DFT results

B3LYP-D4/C-PCM with no outer waters run on aqueous [Ca(C2O4)(OH)(H2O)6]⁻, distorted dodecahedral, singlet, ligand bound by 1 carboxyl O; ligand, in any protonation state: oxalate finished: r(O–H) for the most positive H = 0.969 Å, zero-point energy correction = 479.3 kJ mol⁻¹, Ca coordination number = 8
B3LYP-D4/C-PCM with no outer waters run on [MoO(C₂O₄)(OH)(H₂O)₂] in aqueous solution, distorted octahedral, doublet, ligand bound by 2 carboxyl O; ligand, in any protonation state: oxalate finished: r(O–H) for the most positive H = 0.974 Å, zero-point energy correction = 242.8 kJ mol⁻¹, Mo coordination number = 6
B3LYP-D4/C-PCM with no outer waters run on monoanion [Cd(C₂O₄)(OH)(H₂O)₂]⁻ in water solution, distorted trigonal bipyramidal, singlet, ligand bound by 2 carboxyl O; ligand, in any protonation state: oxalate finished: r(O–H) for the most positive H = 0.971 Å, zero-point energy correction = 221.1 kJ mol⁻¹, Cd coordination number = 5
B3LYP-D4/C-PCM with no outer waters run on monocation [Pd(C₃H₃O₄)(H₂O)₃]⁺ in water solution, square planar, singlet, ligand bound by 1 carboxyl O, protonated at carboxyl O; ligand, in any protonation state: malonate finished: r(O–H) for the most positive H = 0.975 Å, zero-point energy correction = 376.0 kJ mol⁻¹, Pd coordination number = 4